Within DFT (PBE), BaYSi₄ (P6/mmm) is found to have a formation enthalpy of -0.44 eV/atom.

LiBF₄ (I4̄) was studied in r²SCAN+rVV10, where its highest piezoelectric coupling k² for thickness-longitudinal vibration equals 10.8 %, its e_33,max equals 0.18 C m⁻², its maximum e31,f equals 0.25 C m⁻², its maximum piezoelectric energy-harvesting FOM (e31,f)²/(ε_0ε_r) equals 2.5 GPa, its d_h equals 0.0 pC/N and its max. thickness-shear k² equals 26.0 %.